Computed values

Q: What does DFT (r2SCAN) give for the (010) surface plane of beta-NaFeO2-type MgSnN₂ (MgSnN₂-terminated, with MgSnN₂, pattern: 1 of 2 that end so beneath, from the bulk band edges)?
A: The E_vac − E_CBM is 4.03 eV.